crystal  symmetry  system  method  remark  result
In-Ga-Zn oxide (amorphous, 1:1:4 metal atomic ratio)  -  In atom (neighbours O at 2.06, 2.11, 2.13, 2.25, 2.29 and 2.62 Å; nearest metal Ga at 2.92 Å; 5.06 Å from the defect) at an O vacancy holding one H (charge 0; as H on metal; the missing O was bonded to 2 Ga and 2 Zn; nearest metals Ga at 1.8 Å, Zn at 1.8 Å, Zn at 2.5 Å, Ga at 2.6 Å and Zn at 3.3 Å)  r2SCAN  not checked against measurements; a learned potential made the glass; it may ionize in a larger cell; this method's Ga and In couplings were 30 to 70% too small in two measured radicals; the isotropic part lacks core polarization; this form is never the stable one in HSE06  isotropic hyperfine interaction with the indium-115 nucleus 89.1 MHz; smallest-magnitude principal value of the ¹¹⁵In hyperfine tensor 87.7 MHz; second-strongest principal hyperfine coupling to the indium-115 nucleus 87.8 MHz; principal ¹¹⁵In hyperfine coupling constant of greatest magnitude 91.9 MHz
wurtzite AlN  P63mc  Ge on Al's site next to Zr on Al's site, charge +1, spin 1/2, about Cs symmetry, nucleus: Al with 4 N at 1.87 to 1.93 Å, 3.0 Å from the atom with the most spin  r2SCAN on HSE06 geometries  this charge is never the stable one  aluminum-27 nuclear quadrupole coupling eQV_zz/h -3.43 MHz; spin-up minus spin-down electron count in the atom's Voronoi cell 0.009 electrons
4H-SiC  P6₃mc  As-for-Si substitution complexed with a missing Si atom, one Si(h) and one Si(k) site, total magnetic moment 1 μB in charge state -2 and 0 μB in charge state -3, metastable configuration for charge -2  HISS  -  mass-weighted structural difference ΔQ = (Σ m_i ΔR_i²)^½ between charge states -2 and -3 0.78 amu^½ Å; max. atomic displacement, -2/-3 0.07 angstrom
clean (110) surface of tantalum  -  C atom (in C6H18N3Si; bonded to 3 H and N; 5.1 Å above the adsorbate-free surface's top heavy atom; one of 5 alike) of reacted SiH(NMe2)3 (split into C6H18N3Si (on Ta) and H (on Ta)), surface concentration Γ = 0.81 nm⁻²  r2SCAN on r2SCAN+rVV10 geometries  other products may be lower  Bader effective charge of carbon in the ground state 0.38 e; spread of initial-state C 1s binding-energy shifts over like sites (maximum minus minimum) 0.17 eV
the reaction SiH2I2* → SiHI2* + H* on Ru/Si-terminated CsCl-type RuSi(110) precovered with 7.2 Cl per nm²  -  0.97 nm² cell  RPBE//rev-vdW-DF2  the surface itself rearranges; the layer rearranges into a higher form than its reference, and a lower one may exist; it binds differently on the clean surface; the clean surface's value is doubtful  ΔΔE_TS (covered − clean, each vs. gas phase) 2.59 eV
amorphous In-Ga-Zn oxide (In:Ga:Zn = 3:1:1)  -  In atom (bonded to 6 O; 2.66 Å from the defect) at interstitial H (charge +1; as a hydroxyl; nearest metals In at 2.5 Å, Ga at 2.6 Å, In at 2.7 Å, In at 2.7 Å and In at 2.7 Å)  LAK on r2SCAN geometries  such values missed their lab check, which had only other elements; a learned potential made the glass  ¹¹⁵In quadrupole coupling C_Q (eQV_zz/h) 153 MHz
HfO₂ (amorphous, 6.7 surface OH per nm²)  -  C atom (bonded to 3 H and C; one of 3 alike) of intact adsorbed tBuNH2, surface concentration Γ = 0.84 nm⁻²  PBEsol ΔSCF on r2SCAN+rVV10 geometries  its lab check passed, but had no case like this; one small patch, and a learned potential made the glass  BE(C 1s) relative to E_vac of the surface prior to adsorption (single-line experimental calibration) 289.46 eV
an antiparallel bilayer of MoGe2N4 in AbBcBbA CbBaBbC stacking  -  sites lettered from the bottom, anions in capitals  LDA  not checked against measurements  energy of this stacking minus that of AbBcBbA BaAcAaB stacking 46.79 meV per unit cell; interlayer distance between facing atomic planes 3.022 angstrom; interlayer shear frequency ω_S in the rigid-layer model 7.9 cm-1; layer-breathing mode (LBM) frequency for rigid layers 20.8 cm-1
initially bare Au(100), after adsorbing 11.9 S per nm²  -  reaction 1/2 S2(g) → S(surface), 1.34 nm² cell  r2SCAN+rVV10  this method missed its lab check; a rebuilt layer, which a real surface needn't reach  avg. reaction energy, zero to current coverage -0.94 eV; average ΔE of reaction over the coverage range from 8.9 per nm² to the present coverage -0.59 eV
the gas-phase ligand exchange TiCpCl3 + AlH3 → TiHCl3 + AlH2Cp  -  -  r2SCAN-D4 on a saddle from the learned potential OrbMol-v2  not checked against measurements; DFT didn't confirm this saddle  electronic energy of the transition state for step 2 of 2 on the singlet pathway relative to the separated reactants -11.8 kJ mol⁻¹
Hf monomer at a close-packed step on Mo(110)  -  -  transition-state theory on PBEsol with r2SCAN+rVV10's prefactor  the same calculation in r2SCAN+rVV10 missed its lab check on barriers  on-terrace surface-diffusion hopping rate per path at 25 °C 1.3e+06 s⁻¹; on-terrace surface-diffusion hopping rate per path at 100 °C 2.1e+07 s⁻¹; on-terrace surface-diffusion hopping rate per path at 250 °C 4.9e+08 s⁻¹; on-terrace surface-diffusion hopping rate per path at 400 °C 2.8e+09 s⁻¹
Zr  P6₃/mmc  C at a vacancy trap site, vacancy creation plus C insertion beside 6 Zr, CH₄ dissociating to supply C and give off H₂  r2SCAN+rVV10 on rescaled r2SCAN geometries  not checked against measurements; a site further from the vacancy may bind it more  solution energy without ZPE correction 1.72 eV; dissolution energy with r2SCAN zero-point correction 1.15 eV
Ni3Si  Pm-3m  Ru migration by the vacancy mechanism, on Ni's site, paired with a vacancy of Ni, rich limits set by the pure elements or spontaneous vacancies, ignoring other compounds  RPBE on r2SCAN geometries  the same calculation in r2SCAN missed its lab check; an upper bound; diffusion in real samples may be far faster  E_a for diffusion, equilibrium c_v, Ni-rich 2.36 eV; E_a for diffusion, equilibrium c_v, Si-rich 1.79 eV
CoSi2  Fm-3m  interstitial O, another low site, O next to 2 Si, host Co displaced off the lattice sites, 1.08 Å from the nearest ideal Co site  r2SCAN  rough, from a coarse k-mesh  relaxation volume 7.5 Å³
isolated Sr atom on defective free-standing ML 1H-NbS₂ (one V_S, upper S sublayer)  -  -  RPBE on rev-vdW-DF2 geometries  not checked against measurements  through-sheet diffusion barrier from above, starting at the landing site 4.83 eV; out-of-plane diffusion barrier across the sheet from the bottom side, from the landing site 4.93 eV
clean (0001) surface of ruthenium  -  N atom (bonded to 2 C and Ta, and to Ru of the surface; one of 3 alike) of intact adsorbed Ta(NMe2)5, surface concentration Γ = 0.99 nm⁻²  PBEsol ΔSCF on r2SCAN+rVV10 geometries  not checked against measurements; at best metastable, as a reacted form is lower  core-level N 1s binding-energy shift (relative to N bonded to 2 C and Ta in gaseous Ta(NMe2)5, a mean over 5 such atoms, after adding the adsorbate-free surface's work function) 0.65 eV
alpha-quartz SiO₂  P3₂21  Al-for-Si substitution complexed with a Sn-for-Si substitution, charge +1, spin 1, about C1 symmetry, nucleus: O with 1 Si at 1.68 Å and 1 Al at 1.79 Å, 2.76 Å from the atom with the most spin  r2SCAN on HSE06 geometries  HSE06, which gave the structure, may spread the hole too far  eQV_zz/h at the ¹⁷O nucleus -8.08 MHz; spin-up minus spin-down electron count in the atom's Voronoi cell 0.554 electrons
a single Mn adatom on W(110) under 3% of biaxial tension  -  -  transition-state theory on PBEsol with r2SCAN+rVV10's prefactor  not checked against measurements; functionals disagree on its spin  Γ_hop per path in the easiest direction at 25 °C 270000 s⁻¹; Γ_hop per path in the easiest direction at 100 °C 6.8e+06 s⁻¹; Γ_hop per path in the easiest direction at 250 °C 2.6e+08 s⁻¹; Γ_hop per path in the easiest direction at 400 °C 2e+09 s⁻¹
gas-phase reaction Ru(dmbd)(CO)2 + Si(CH3)(OSiH3)3 → Ru(Si(OSiH3)3)(dmbd)(CH3)(CO)2  -  second reactant: a molecular model of a methyl; surface modeled: a low-k organosilicate; dmbd: 2,3-dimethylbutadiene  PW6B95-D3(BJ)//ωB97X-D3(BJ)  not checked against measurements; part of the path wasn't followed, so the barrier may be higher  enthalpic barrier at 298 K from infinitely separated reactants along the singlet reaction path 27.2 kJ mol⁻¹
In-Ga-Zn oxide (amorphous, 1:3:6 metal atomic ratio)  -  In atom (neighbours O at 2.12, 2.14, 2.18 and 2.20 Å; H at 1.84 Å; nearest metal Zn at 3.24 Å; 1.84 Å from the defect) at an O vacancy holding two H (charge 0; as two H on metals; the missing O was bonded to 3 In and 1 Zn; nearest metals Zn at 2.3 Å, In at 2.3 Å, In at 2.4 Å, In at 2.5 Å and In at 3.0 Å)  r2SCAN ΔSCF  not checked against measurements; a learned potential made the glass  ΔE_B(In 3d) with respect to the pristine-film In average 0.39 eV
amorphous indium zinc oxide with an atomic In:Zn ratio of 1:5  -  O atom (neighbours Zn at 2.07 Å (which has 4 O), In at 2.11 Å (4 O), In at 2.12 Å (4 O), Zn at 2.23 Å (4 O); 2.32 Å from the defect) at an O vacancy (charge +2; the missing O was bonded to 3 In and 1 Zn; nearest metals In at 2.3 Å, In at 2.4 Å, In at 2.7 Å, Zn at 2.8 Å and Zn at 3.2 Å)  r2SCAN with half a core hole  such values missed their lab check; a learned potential made the glass  O K-edge NEXAFS onset shift referenced to the same atom without the defect -0.54 eV; O K-edge XANES centroid shift (same atom, with defect minus without) -0.64 eV
polar Pca2₁ HfO₂ with cation-site fractions of 6.25% Y and 6.25% V  -  cell and ions relaxed to zero stress, single Hf₂₈Y₂V₂O₆₄ SQS cell  HSE06  not checked against measurements  a-axis lattice constant 5.310 angstrom; b-axis lattice parameter 5.037 angstrom; cell parameter c 5.074 angstrom
transition state of the gas-phase ligand exchange Sc(Me-amd)Cp2 + SiH3N(CH3)2 → Sc(N(CH3)2)Cp2 + SiH3N(C(CH3)(NCH3))(CH3)  -  singlet path, step 2 of 2; Me-amd: N,N'-dimethylacetamidinate  ωB97X-D3(BJ)  -  r_Sc–N (bond cleaved in the reaction) 2.48 angstrom; Sc-N Mayer bond order (bond broken by the reaction) 0.27; r_Si–N (bond cleaved in the reaction) 3.28 angstrom; Si-N Mayer bond order (bond broken by the reaction) 0.00; Sc–N distance (bond formed in the reaction) 2.07 angstrom; Sc–N Mayer BO (bond made in the reaction) 0.82
ordered Hf₀.₅Zr₀.₅O₂  Pc  La-for-Hf substitution complexed with a Ta-for-Hf substitution, polar orthorhombic phase, alternating Hf/Zr (001) layers, charge state 0  r2SCAN  -  Q_Zr (Bader, single atom at r = 3.4 Å from the defect centre) 2.66 e; O Bader charge (mean of 2 atoms, 3.7 Å from defect centre) -1.32 e; Q_O (Bader, single atom at r = 3.9 Å from the defect centre) -1.33 e; Q_O (Bader, single atom at r = 4.0 Å from the defect centre) -1.32 e; Q_O (Bader, single atom at r = 4.1 Å from the defect centre) -1.33 e
β-Si3N4(0001) with 6.0 NH2 and 6.0 NH per nm²  -  band of the wag of NH2 bonded to Si (one mode per cell) at the reacting site before the step N-Hf(NH2)(NMe2)2* + NH3 → N-Hf(NH2)2(NMe2)* + HNMe2 (earlier: Hf(NMe2)4 binds at N-H and loses NMe2 as HNMe2, then NH3 replaces the grafted group's NMe2 with NH2, releasing HNMe2), 1.5 nm² cell  r2SCAN+rVV10  less sure, as it couples to atoms that were held  relative weight of the specified vibration in the band 69 %
single oxygen vacancy near the interface between (100)-oriented orthorhombic HfO₂ and the amorphous Al₂O₃ beneath it  -  interface 2, 2.1 Å deep in orthorhombic HfO₂, Hf coordination 3  HSE06  one site in one model; this method missed its lab check  defect effective U parameter centered on charge state +1 0.31 eV; defect effective U parameter centered on charge state 0 1.43 eV; defect effective U parameter centered on charge state -1 -0.25 eV
alpha-GaN  -  Fe-for-Ga substitution complexed with a F interstitial, charge -1, spin 5/2, about Cs symmetry, nucleus: N with 3 Ga at 1.94 to 1.95 Å and 1 Fe at 1.98 Å, 1.98 Å from the atom with the most spin  DD-PBE0 on HSE06 geometries  -  isotropic hyperfine parameter A_iso of ¹⁴N 4.27 MHz; ¹⁴N dipolar HFCC A_dip (A∥ = A_iso + 2A_dip) 0.69 MHz; e²Qq/h (¹⁴N) -1.12 MHz; spin-up minus spin-down electron count in the atom's Voronoi cell 0.133 electrons
ordered Mg₀.₇₅Cd₀.₂₅Te  P4̄3m  Al interstitial, ordered alloy  r2SCAN+rVV10 with HSE06 band edges  a lower state may be missing; an unsure finite-size correction  zero-phonon line (ZPL) for electron capture at q = +3 1.50 eV; Franck–Condon relaxation energy on electron trapping by the +3 charge state 0.37 eV; average vibrational quantum for electron capture by a centre of charge +3 14 meV; Huang–Rhys factor (lower bound) for electron capture in the +3 charge state 27.6; classical electron capture barrier ΔE_b (initial charge +3) 0.84 eV; emission linewidth at 300 K for electron capture by the +3 charge state 0.33 eV
AlN (space group P6_3mc) doped with 6.7×10²⁰ cm⁻³ of O replacing 1.39% of the N atoms  -  neutral dopants on a regular lattice, r2SCAN cell of the dopant-free crystal, SOC off  HSE06 on r2SCAN geometries  not checked against measurements; its carriers are neither clearly free nor bound  energy shift of the top of the valence band on doping, with the cores of the host atoms lined up -0.029 eV; remaining spectral weight at the top of the valence band 98 %; percentage contribution of oxygen to the valence band maximum (VBM) 0.2 %; ΔE_C on doping (host-core aligned) -0.244 eV; spectral weight P_Km(k) of the conduction band edge state 87 %; percentage contribution of oxygen to the conduction band minimum (CBM) 4.2 %
near-interfacial Na_i defect in an a-Al₂O₃/a-InGaZnO₄ stack  -  1.6 Å into the amorphous InGaZnO4 from interface 1, bonded to 4 O at charge +1, Fermi level at the VBM of amorphous InGaZnO4, against bcc Na  HISS  one site in one model; a hybrid's energy for a metal is a doubtful reference; not checked against measurements  ΔE_f, charge state +1 -4.70 eV
amorphous gallium zinc oxide with an atomic Ga:Zn ratio of 2:1  -  Zn atom (bonded to 4 O; 3.86 Å from the defect) at an O vacancy (charge +2; the missing O was bonded to 3 Ga; nearest metals Ga at 2.0 Å, Ga at 2.5 Å, Ga at 3.1 Å, Ga at 3.5 Å and Ga at 3.5 Å)  HSE06 on r2SCAN geometries  such values missed their lab check; a learned potential made the glass  ⁶⁷Zn quadrupolar coupling constant C_Q 13.1 MHz
gaseous FeCpMe(CO)2⁻  -  doublet, anion of: dicarbonyl(cyclopentadienyl)(methyl)iron  ωB97X-D3(BJ)  -  integrated spin density on the cyclopentadienyl moiety (Hirshfeld partitioning) 0.12; Hirshfeld spin population on CH₃ -0.04; minimum Hirshfeld spin population on a single CO ligand -0.04; highest Hirshfeld spin population on one carbonyl ligand 0.13